First-principles data

According to DFT-PBE, SrCaSTe in R3m (-1% uniaxial strain along [0001]) has a strain energy per atom of 0.610 meV per atom and an applied uniaxial stress (σ > 0 for tension) of -0.556 GPa.
According to MACE-MPA-0 (machine-learned potential), Y2Sc2InGa2N7 in Imm2, no. 44 (+2% biaxial strain in the (010) plane) has a strain energy per atom of 9.445 meV per atom and an avg. in-plane stress (+ = tension) of 5.948 GPa.
According to DFT-PBEsol, 2H-AlP (+1% uniaxial strain along [11-20]) has a strain energy per atom of 0.768 meV per atom and an applied uniaxial stress (σ > 0 for tension) of 1.199 GPa.
At the MACE-MPA-0 (machine-learned potential) level, InAl2P3 in Pmm2, no. 25 (-3.6% biaxial strain in the (010) plane) shows a strain energy per atom of 30.45 meV per atom and an avg. in-plane stress (+ = tension) of -5.944 GPa.
At the DFT-PBE level, rock-salt PbTe in Fm-3m (-1.5% biaxial strain in the (110) plane, other dimensions held) shows a strain energy per atom of 4.849 meV per atom and an avg. in-plane stress (+ = tension) of -1.505 GPa.
According to PET-OMat-S (machine-learned potential), SrIn2Ag in P4/mmm (+1.5% uniaxial strain along [100]) has a strain energy per atom of 0.546 meV per atom and an applied uniaxial stress (σ > 0 for tension) of 0.425 GPa.
At the MACE-MPA-0+D3(BJ) (machine-learned potential) level, CdHgBr2I2 in P-4m2, no. 115 (+3% biaxial strain in the (001) plane) shows a strain energy per atom of 3.358 meV per atom and an avg. in-plane stress (+ = tension) of 0.492 GPa.
According to PET-MAD-S 1.6 (machine-learned potential), RuNiGe4 in R-3m, no. 166 (+1% uniaxial strain along [11-20]) has a strain energy per atom of 0.277 meV per atom and an applied uniaxial stress (σ > 0 for tension) of 0.559 GPa.